Relaxed structures from a DFT study of H2 adsorbed on Al/Cu-terminated θ-CuAl2(101)

They can include metastable forms and reference structures, such as a clean host or a free molecule. Learned potentials proposed many of the starting structures, and made any amorphous part.

A slab (Al48Cu24H2), relaxed in rev-vdW-DF2 with the first 30 atoms held:
74
Lattice="12.0884 0 0 -3.0221 11.6434 0 0 0 22.5" pbc="T T F"
Al 3.979 2.763 6
Al 10.023 2.763 6
Al 0.957 6.644 6
Al 7.001 6.644 6
Al -2.065 10.525 6
Al 3.979 10.525 6
Cu 0 1.254 6.348
Cu 6.044 1.254 6.348
Cu 3.022 5.135 6.348
Cu 9.066 5.135 6.348
Cu 0 9.016 6.348
Cu 6.044 9.016 6.348
Al 0.957 3.626 6.696
Al 7.001 3.626 6.696
Al 3.979 7.507 6.696
Al 10.023 7.507 6.696
Al 0.957 11.388 6.696
Al 7.001 11.388 6.696
Al 2.065 1.235 7.896
Al 8.11 1.235 7.896
Al -0.957 5.116 7.896
Al 5.088 5.116 7.896
Al 2.065 8.997 7.896
Al 8.11 8.997 7.896
Cu 3.022 3.607 8.244
Cu 9.066 3.607 8.244
Cu 0 7.488 8.244
Cu 6.044 7.488 8.244
Cu 3.022 11.369 8.244
Cu 9.066 11.369 8.244
Al 5.071 2.083 8.591
Al 11.116 2.083 8.591
Al 2.049 5.964 8.591
Al 8.093 5.964 8.59
Al -0.973 9.845 8.591
Al 5.072 9.846 8.591
Al 0.967 3.565 9.757
Al 7.012 3.566 9.757
Al 3.99 7.447 9.756
Al 10.033 7.447 9.756
Al 0.967 11.329 9.756
Al 7.012 11.328 9.757
Cu 3.01 2.043 10.148
Cu 9.054 2.042 10.148
Cu -0.013 5.924 10.149
Cu 6.032 5.924 10.148
Cu 3.01 9.805 10.147
Cu 9.054 9.805 10.148
Al 0.966 0.493 10.506
Al 7.011 0.493 10.506
Al 3.989 4.374 10.506
Al 10.032 4.374 10.505
Al 0.966 8.257 10.507
Al 7.01 8.256 10.506
Al 5.046 1.995 11.65
Al 11.09 1.995 11.649
Al 2.025 5.875 11.647
Al 8.068 5.876 11.649
Al 5.046 9.758 11.65
Al -0.998 9.758 11.652
Cu 3.045 0.426 12.032
Cu 9.089 0.425 12.032
Cu 0.023 4.306 12.031
Cu 6.067 4.306 12.032
Cu 3.046 8.188 12.03
Cu 9.089 8.188 12.032
Al 1.666 2.521 12.344
Al 7.71 2.52 12.344
Al -1.361 6.398 12.343
Al 4.688 6.401 12.345
Al 1.67 10.286 12.341
Al 7.71 10.282 12.345
H 1.243 7.633 15.092
H 0.768 7.404 15.628

A slab (Al48Cu24H2), relaxed in rev-vdW-DF2 with the first 30 atoms held:
74
Lattice="12.0884 0 0 -3.0221 11.6434 0 0 0 22.5" pbc="T T F"
Al 3.979 2.763 6
Al 10.023 2.763 6
Al 0.957 6.644 6
Al 7.001 6.644 6
Al -2.065 10.525 6
Al 3.979 10.525 6
Cu 0 1.254 6.348
Cu 6.044 1.254 6.348
Cu 3.022 5.135 6.348
Cu 9.066 5.135 6.348
Cu 0 9.016 6.348
Cu 6.044 9.016 6.348
Al 0.957 3.626 6.696
Al 7.001 3.626 6.696
Al 3.979 7.507 6.696
Al 10.023 7.507 6.696
Al 0.957 11.388 6.696
Al 7.001 11.388 6.696
Al 2.065 1.235 7.896
Al 8.11 1.235 7.896
Al -0.957 5.116 7.896
Al 5.088 5.116 7.896
Al 2.065 8.997 7.896
Al 8.11 8.997 7.896
Cu 3.022 3.607 8.244
Cu 9.066 3.607 8.244
Cu 0 7.488 8.244
Cu 6.044 7.488 8.244
Cu 3.022 11.369 8.244
Cu 9.066 11.369 8.244
Al 5.071 2.083 8.591
Al 11.116 2.083 8.591
Al 2.049 5.964 8.591
Al 8.093 5.964 8.591
Al -0.973 9.845 8.59
Al 5.071 9.845 8.591
Al 0.968 3.565 9.757
Al 7.011 3.566 9.756
Al 3.989 7.446 9.756
Al 10.034 7.447 9.757
Al 0.966 11.328 9.756
Al 7.012 11.328 9.756
Cu 3.01 2.042 10.148
Cu 9.054 2.043 10.147
Cu -0.013 5.923 10.148
Cu 6.032 5.924 10.148
Cu 3.009 9.805 10.149
Cu 9.054 9.805 10.148
Al 0.966 0.494 10.506
Al 7.01 0.494 10.507
Al 3.988 4.374 10.506
Al 10.033 4.374 10.506
Al 0.965 8.255 10.505
Al 7.011 8.255 10.505
Al 11.09 1.995 11.65
Al 2.024 5.876 11.649
Al 8.068 5.876 11.65
Al -0.999 9.757 11.649
Al 5.048 9.756 11.646
Al 5.046 1.995 11.652
Cu 3.045 0.425 12.032
Cu 9.09 0.425 12.03
Cu 0.023 4.306 12.032
Cu 6.067 4.306 12.032
Cu 3.044 8.187 12.031
Cu 9.089 8.187 12.032
Al 1.666 2.519 12.345
Al 7.714 2.524 12.342
Al -1.356 6.401 12.344
Al 4.688 6.401 12.344
Al 1.661 10.279 12.343
Al 7.71 10.282 12.344
H 4.345 11.428 15.068
H 3.904 11.206 15.635

A slab (Al48Cu24H2), relaxed in rev-vdW-DF2 with the first 30 atoms held:
74
Lattice="12.0884 0 0 -3.0221 11.6434 0 0 0 22.5" pbc="T T F"
Al 3.979 2.763 6
Al 10.023 2.763 6
Al 0.957 6.644 6
Al 7.001 6.644 6
Al -2.065 10.525 6
Al 3.979 10.525 6
Cu 0 1.254 6.348
Cu 6.044 1.254 6.348
Cu 3.022 5.135 6.348
Cu 9.066 5.135 6.348
Cu 0 9.016 6.348
Cu 6.044 9.016 6.348
Al 0.957 3.626 6.696
Al 7.001 3.626 6.696
Al 3.979 7.507 6.696
Al 10.023 7.507 6.696
Al 0.957 11.388 6.696
Al 7.001 11.388 6.696
Al 2.065 1.235 7.896
Al 8.11 1.235 7.896
Al -0.957 5.116 7.896
Al 5.088 5.116 7.896
Al 2.065 8.997 7.896
Al 8.11 8.997 7.896
Cu 3.022 3.607 8.244
Cu 9.066 3.607 8.244
Cu 0 7.488 8.244
Cu 6.044 7.488 8.244
Cu 3.022 11.369 8.244
Cu 9.066 11.369 8.244
Al 5.071 2.083 8.591
Al 11.115 2.083 8.59
Al 2.049 5.964 8.591
Al 8.094 5.964 8.591
Al -0.973 9.845 8.591
Al 5.071 9.845 8.591
Al 0.967 3.565 9.756
Al 7.012 3.566 9.756
Al 3.989 7.447 9.756
Al 10.034 7.447 9.757
Al 0.967 11.328 9.757
Al 7.012 11.328 9.757
Cu 3.009 2.043 10.149
Cu 9.054 2.043 10.148
Cu -0.012 5.924 10.148
Cu 6.032 5.924 10.147
Cu 3.01 9.805 10.148
Cu 9.054 9.805 10.148
Al 0.966 0.493 10.505
Al 7.011 0.493 10.505
Al 3.988 4.375 10.507
Al 10.033 4.375 10.506
Al 0.966 8.255 10.506
Al 7.01 8.256 10.506
Al 5.048 1.994 11.646
Al 11.09 1.995 11.649
Al -0.998 9.757 11.649
Al 5.046 9.757 11.65
Al 2.025 5.877 11.652
Al 8.068 5.877 11.65
Cu 3.045 0.425 12.031
Cu 9.089 0.425 12.032
Cu 0.023 4.306 12.032
Cu 6.068 4.307 12.03
Cu 3.045 8.188 12.032
Cu 9.089 8.187 12.032
Al 1.662 2.517 12.343
Al 7.71 2.52 12.345
Al -1.356 6.401 12.345
Al 4.692 6.405 12.341
Al 1.666 10.283 12.344
Al 7.71 10.282 12.344
H 4.323 3.746 15.07
H 3.889 3.54 15.649

A slab (Al48Cu24H2), relaxed in rev-vdW-DF2 with the first 30 atoms held:
74
Lattice="12.0884 0 0 -3.0221 11.6434 0 0 0 22.5" pbc="T T F"
Al 3.979 2.763 6
Al 10.023 2.763 6
Al 0.957 6.644 6
Al 7.001 6.644 6
Al -2.065 10.525 6
Al 3.979 10.525 6
Cu 0 1.254 6.348
Cu 6.044 1.254 6.348
Cu 3.022 5.135 6.348
Cu 9.066 5.135 6.348
Cu 0 9.016 6.348
Cu 6.044 9.016 6.348
Al 0.957 3.626 6.696
Al 7.001 3.626 6.696
Al 3.979 7.507 6.696
Al 10.023 7.507 6.696
Al 0.957 11.388 6.696
Al 7.001 11.388 6.696
Al 2.065 1.235 7.896
Al 8.11 1.235 7.896
Al -0.957 5.116 7.896
Al 5.088 5.116 7.896
Al 2.065 8.997 7.896
Al 8.11 8.997 7.896
Cu 3.022 3.607 8.244
Cu 9.066 3.607 8.244
Cu 0 7.488 8.244
Cu 6.044 7.488 8.244
Cu 3.022 11.369 8.244
Cu 9.066 11.369 8.244
Al 5.071 2.083 8.591
Al 11.115 2.083 8.59
Al 2.049 5.964 8.591
Al 8.094 5.964 8.591
Al -0.973 9.845 8.591
Al 5.071 9.845 8.591
Al 0.967 3.566 9.756
Al 7.012 3.566 9.756
Al 3.989 7.447 9.756
Al 10.034 7.447 9.757
Al 0.967 11.328 9.756
Al 7.012 11.328 9.757
Cu 3.009 2.043 10.149
Cu 9.054 2.043 10.148
Cu -0.012 5.924 10.148
Cu 6.032 5.924 10.147
Cu 3.01 9.805 10.148
Cu 9.054 9.805 10.148
Al 0.966 0.493 10.505
Al 7.011 0.493 10.506
Al 3.988 4.375 10.507
Al 10.032 4.375 10.506
Al 0.966 8.255 10.506
Al 7.01 8.256 10.506
Al 5.047 1.994 11.647
Al 11.09 1.995 11.649
Al -0.998 9.757 11.649
Al 5.046 9.757 11.65
Al 2.024 5.876 11.652
Al 8.068 5.876 11.65
Cu 3.044 0.425 12.031
Cu 9.089 0.425 12.032
Cu 0.023 4.306 12.032
Cu 6.067 4.306 12.031
Cu 3.045 8.188 12.032
Cu 9.089 8.187 12.032
Al 1.661 2.516 12.343
Al 7.71 2.519 12.345
Al -1.356 6.401 12.345
Al 4.691 6.404 12.342
Al 1.666 10.283 12.344
Al 7.71 10.282 12.344
H 4.263 3.681 15.109
H 3.803 3.461 15.662

A slab (Al48Cu24H2), relaxed in rev-vdW-DF2 with the first 30 atoms held:
74
Lattice="12.0884 0 0 -3.0221 11.6434 0 0 0 22.5" pbc="T T F"
Al 3.979 2.763 6
Al 10.023 2.763 6
Al 0.957 6.644 6
Al 7.001 6.644 6
Al -2.065 10.525 6
Al 3.979 10.525 6
Cu 0 1.254 6.348
Cu 6.044 1.254 6.348
Cu 3.022 5.135 6.348
Cu 9.066 5.135 6.348
Cu 0 9.016 6.348
Cu 6.044 9.016 6.348
Al 0.957 3.626 6.696
Al 7.001 3.626 6.696
Al 3.979 7.507 6.696
Al 10.023 7.507 6.696
Al 0.957 11.388 6.696
Al 7.001 11.388 6.696
Al 2.065 1.235 7.896
Al 8.11 1.235 7.896
Al -0.957 5.116 7.896
Al 5.088 5.116 7.896
Al 2.065 8.997 7.896
Al 8.11 8.997 7.896
Cu 3.022 3.607 8.244
Cu 9.066 3.607 8.244
Cu 0 7.488 8.244
Cu 6.044 7.488 8.244
Cu 3.022 11.369 8.244
Cu 9.066 11.369 8.244
Al 5.071 2.083 8.591
Al 11.115 2.083 8.59
Al 2.049 5.964 8.591
Al 8.094 5.964 8.591
Al -0.973 9.845 8.591
Al 5.072 9.845 8.591
Al 0.967 3.566 9.756
Al 7.012 3.566 9.756
Al 3.989 7.447 9.756
Al 10.034 7.447 9.757
Al 0.967 11.328 9.756
Al 7.012 11.328 9.757
Cu 3.009 2.043 10.149
Cu 9.053 2.043 10.148
Cu -0.012 5.924 10.149
Cu 6.032 5.924 10.147
Cu 3.01 9.805 10.148
Cu 9.053 9.805 10.148
Al 0.965 0.493 10.505
Al 7.012 0.493 10.506
Al 3.988 4.375 10.507
Al 10.032 4.375 10.506
Al 0.966 8.255 10.506
Al 7.01 8.256 10.506
Al 5.048 1.994 11.646
Al 11.089 1.995 11.649
Al -0.998 9.757 11.649
Al 2.025 5.876 11.652
Al 8.068 5.876 11.65
Al 5.046 9.757 11.65
Cu 3.044 0.425 12.03
Cu 9.089 0.425 12.032
Cu 0.022 4.306 12.032
Cu 6.067 4.307 12.03
Cu 3.044 8.188 12.032
Cu 9.089 8.187 12.032
Al 1.661 2.516 12.343
Al 7.71 2.52 12.345
Al -1.356 6.401 12.345
Al 4.692 6.405 12.342
Al 1.666 10.283 12.344
Al 7.71 10.282 12.344
H 4.371 3.586 15.057
H 3.935 3.327 15.612
